Relaxed structures from a DFT study of the reaction C7H5O2* + H* → PhCOOH at a full inhibitor layer of benzoic acid (bound by PhCOOH + OH* → C7H5O2* + H2O; 4.5 per nm²) on amorphous Al2O3 with 7.2 OH per nm²

They can include metastable forms and reference structures, such as a clean host or a free molecule. Learned potentials proposed many of the starting structures, and made any amorphous part.

A slab (Al36C35H34O66), relaxed in r2SCAN+rVV10 with the first 52 atoms held:
171
Lattice="10.3634 0 0 -0.0736 10.699 0 0 0 32.5" pbc="T T F"
H 0.559 4.656 6
H 9.607 0.713 6.199
H 5.632 10.403 6.731
O 0.467 5.129 6.829
O 9.748 10.666 6.761
H 9.216 6.821 7.071
O 5.081 10.394 7.52
H 5.85 3.325 7.611
H 1.074 0.032 7.696
O 8.667 6.339 7.703
O 9.895 2.857 7.856
O 7.309 9.059 7.923
O 7.394 1.112 8.008
O 5.21 2.731 8.013
O 2.407 3.369 8.13
Al 9.449 4.684 8.081
Al 1.776 5.05 8.104
O 2.843 6.349 8.106
Al 8.641 10.293 8.097
O 1.708 0.529 8.281
Al 1.059 2.227 8.485
Al 5.694 1.061 8.626
O 7.882 4.029 8.639
O 9.609 8.793 8.656
Al 8.473 2.212 8.85
Al 5.698 9.097 8.78
Al 8.071 7.672 8.858
O 3.776 9.044 9.201
Al 3.864 3.176 9.336
O 0.419 4.942 9.326
O 9.387 0.712 9.424
Al 3.141 7.388 9.432
O 4.031 1.361 9.509
O 6.329 7.542 9.528
Al 2.936 10.63 9.5
O 5.972 10.427 9.972
Al 6.879 4.149 10.114
O 0.801 2.328 10.245
O 5.134 4.168 10.174
Al 10.305 8.272 10.16
O 1.593 7.613 10.329
O 9.011 7.104 10.36
O 7.605 2.534 10.503
O 2.728 4.054 10.619
Al 0.226 0.58 10.739
O 4.096 6.629 10.674
Al 0.954 4.024 10.781
O 1.936 10.629 10.955
O 7.274 5.504 11.122
Al 5.875 6.843 11.183
O 9.971 9.604 11.252
Al 4.009 4.947 11.604
Al 5.946 10.127 11.635
Al 8.876 5.941 11.703
O 10.044 4.57 11.937
Al 8.087 1.799 12.088
Al 1.996 7.29 12.051
O 6.422 8.427 12.13
O 9.786 1.263 12.261
O 2.416 5.639 12.498
O 4.437 10.52 12.462
O 6.937 0.553 12.589
O 4.541 3.555 12.716
O 5.191 6.017 12.691
O 0.276 7.518 12.686
Al 2.587 10.416 12.683
Al 10.091 9.227 12.915
O 2.755 8.556 12.985
O 2.322 1.483 13.172
O 7.726 3.118 13.184
O 8.663 6.036 13.518
O 0.925 10.244 13.58
Al 3.54 2.544 13.717
Al 6.065 3.305 13.687
Al 0.488 1.226 13.837
Al 9.632 4.371 13.783
Al 7.039 8.383 13.797
Al 5.33 0.194 14.03
O 8.766 8.854 14.036
Al 2.256 5.416 14.229
O 0.154 2.903 14.319
O 5.087 1.889 14.444
Al 10.043 7.03 14.372
O 0.57 5.506 14.533
Al 5.124 6.102 14.494
O 2.614 3.733 14.717
O 3.41 6.645 14.741
O 6.505 9.829 14.739
H 1.669 3.366 14.765
O 6.079 4.614 14.805
O 6.569 7.086 14.834
Al 2.792 8.374 14.829
O 3.626 10.139 14.771
O 9.235 0.851 15.032
O 0.994 8.075 15.168
O 8.735 4.229 15.381
Al 7.544 5.544 15.382
Al 8.129 10.205 15.478
H 3.208 10.662 15.477
Al 9.273 2.56 15.703
O 1.617 1.167 15.759
O 9.016 6.881 15.934
H 0.87 8.498 16.072
O 4.853 5.912 16.623
O 3.17 8.519 16.648
O 8.721 8.938 16.744
C 1.292 1.735 16.829
H 3.983 1.988 16.784
C 8.975 7.727 16.914
O 7.393 0.227 17.033
O 0.194 2.374 17.006
O 7.96 2.372 16.996
O 7.003 5.585 17.15
C 5.752 5.642 17.439
H 10.121 5.381 17.471
O 1.196 9.071 17.537
C 7.687 1.309 17.615
C 2.41 8.81 17.64
C 3.585 1.869 17.786
C 2.213 1.728 17.986
C 9.294 7.209 18.248
H 5.017 8.42 18.221
H 3.283 5.548 18.444
C 9.92 5.965 18.363
H 5.483 2.121 18.736
C 4.431 1.932 18.883
C 5.375 5.382 18.855
C 3.054 8.788 18.984
C 7.76 1.338 19.095
H 8.847 3.178 19.095
C 4.421 8.55 19.118
C 4.026 5.379 19.215
C 1.7 1.632 19.28
H 8.557 8.944 19.262
H 0.63 1.526 19.417
C 9.017 7.972 19.381
H 6.582 10.227 19.365
H 7.395 5.184 19.529
C 10.285 5.499 19.618
C 8.435 2.39 19.712
H 0.435 4.547 19.705
C 6.353 5.175 19.825
C 7.21 0.313 19.861
H 1.204 9.127 19.991
C 2.262 8.941 20.121
C 3.929 1.787 20.169
C 2.561 1.633 20.366
C 4.984 8.444 20.382
C 3.662 5.185 20.536
H 6.038 8.209 20.484
C 9.345 7.481 20.634
H 2.615 5.196 20.815
C 9.989 6.251 20.752
H 4.606 1.814 21.015
C 8.582 2.4 21.092
C 5.985 4.977 21.149
C 7.337 0.338 21.241
H 2.165 1.515 21.369
C 2.828 8.839 21.383
C 4.641 4.986 21.506
H 9.122 8.067 21.519
C 4.19 8.586 21.513
H 9.119 3.212 21.57
H 10.272 5.885 21.733
H 6.808 10.253 21.836
C 8.033 1.376 21.856
H 6.747 4.817 21.904
H 2.208 8.949 22.265
H 4.354 4.838 22.541
H 4.63 8.48 22.499
H 8.138 1.39 22.935

A slab (Al36C28H28O64), relaxed in r2SCAN+rVV10 with the first 52 atoms held:
156
Lattice="10.3634 0 0 -0.0736 10.699 0 0 0 32.5" pbc="T T F"
H 0.559 4.656 6
H 9.607 0.713 6.199
H 5.632 10.403 6.731
O 0.467 5.129 6.829
O 9.748 10.666 6.761
H 9.216 6.821 7.071
O 5.081 10.394 7.52
H 5.85 3.325 7.611
H 1.074 0.032 7.696
O 8.667 6.339 7.703
O 9.895 2.857 7.856
O 7.309 9.059 7.923
O 7.394 1.112 8.008
O 5.21 2.731 8.013
O 2.407 3.369 8.13
Al 9.449 4.684 8.081
Al 1.776 5.05 8.104
O 2.843 6.349 8.106
Al 8.641 10.293 8.097
O 1.708 0.529 8.281
Al 1.059 2.227 8.485
Al 5.694 1.061 8.626
O 7.882 4.029 8.639
O 9.609 8.793 8.656
Al 8.473 2.212 8.85
Al 5.698 9.097 8.78
Al 8.071 7.672 8.858
O 3.776 9.044 9.201
Al 3.864 3.176 9.336
O 0.419 4.942 9.326
O 9.387 0.712 9.424
Al 3.141 7.388 9.432
O 4.031 1.361 9.509
O 6.329 7.542 9.528
Al 2.936 10.63 9.5
O 5.972 10.427 9.972
Al 6.879 4.149 10.114
O 0.801 2.328 10.245
O 5.134 4.168 10.174
Al 10.305 8.272 10.16
O 1.593 7.613 10.329
O 9.011 7.104 10.36
O 7.605 2.534 10.503
O 2.728 4.054 10.619
Al 0.226 0.58 10.739
O 4.096 6.629 10.674
Al 0.954 4.024 10.781
O 1.936 10.629 10.955
O 7.274 5.504 11.122
Al 5.875 6.843 11.183
O 9.971 9.604 11.252
Al 4.009 4.947 11.604
Al 8.872 5.936 11.703
Al 5.959 10.164 11.678
O 10.075 4.594 11.958
Al 1.993 7.271 12.024
Al 8.148 1.774 12.081
O 6.371 8.407 12.123
O 9.883 1.301 12.266
O 7.272 0.344 12.419
O 2.431 5.637 12.516
Al 2.586 10.431 12.642
O 4.47 10.562 12.621
O 5.188 5.993 12.681
O 0.315 7.562 12.706
O 4.532 3.533 12.793
O 2.793 8.57 12.864
Al 10.069 9.267 12.892
O 2.334 1.441 13.247
O 7.675 2.995 13.26
O 8.725 6.058 13.523
O 0.933 10.212 13.612
Al 3.554 2.496 13.797
Al 6.043 3.228 13.794
Al 9.742 4.458 13.828
Al 7.056 8.436 13.75
Al 0.498 1.235 13.883
O 8.804 8.841 14.041
Al 2.309 5.383 14.243
O 0.166 2.944 14.334
Al 10.085 7.098 14.374
Al 5.003 10.692 14.369
O 5.055 1.791 14.542
Al 5.173 6.115 14.46
O 0.643 5.595 14.579
Al 2.892 8.339 14.636
O 6.547 9.854 14.712
H 1.669 3.352 14.841
O 2.618 3.71 14.772
O 3.444 6.634 14.763
O 6.626 7.093 14.755
O 9.216 0.883 14.935
O 6.075 4.618 14.861
O 3.761 9.728 15.122
O 1.158 8.156 15.254
H 0.901 9.091 15.332
O 8.776 4.31 15.384
Al 7.562 5.587 15.367
Al 8.156 10.242 15.429
Al 9.158 2.58 15.619
O 1.363 1.053 15.78
O 9.116 7.002 15.943
O 7.65 2.412 16.71
O 4.966 6.241 16.664
O 8.988 9.103 16.688
C 0.918 1.445 16.884
C 9.238 7.887 16.875
O 7.409 0.214 16.96
O 10.319 2.287 17.023
H 2.909 10.443 17.075
O 7.107 5.812 17.151
C 7.257 1.402 17.36
H 10.105 5.435 17.462
C 5.903 6.133 17.47
C 2.479 10.672 18.045
C 1.489 0.873 18.129
C 9.73 7.43 18.175
C 10.148 6.102 18.315
H 6.465 3.722 18.419
H 3.535 6.596 18.605
C 6.604 1.604 18.669
C 5.643 6.409 18.914
C 6.257 2.891 19.081
H 9.463 9.34 19.121
H 3.797 9.385 19.136
C 2.97 10.082 19.2
H 6.57 10.216 19.167
C 4.333 6.64 19.336
C 9.776 8.312 19.257
C 0.925 1.181 19.369
H 0.092 1.872 19.411
C 6.374 0.51 19.506
C 0.235 5.657 19.548
H 7.696 6.26 19.504
H 0.565 4.632 19.662
C 6.687 6.461 19.837
C 5.66 3.08 20.318
C 2.407 10.386 20.435
C 1.424 0.587 20.52
C 10.215 7.854 20.489
H 5.374 4.076 20.632
C 0.256 6.529 20.634
C 4.072 6.929 20.668
C 5.806 0.709 20.754
H 3.052 7.108 20.987
C 5.442 1.99 21.156
C 6.426 6.764 21.167
H 10.248 8.531 21.333
H 2.797 9.92 21.334
H 5.557 10.56 21.405
H 0.985 0.824 21.483
H 0.595 6.173 21.6
C 5.119 7 21.583
H 7.242 6.81 21.877
H 4.98 2.139 22.125
H 4.916 7.232 22.623
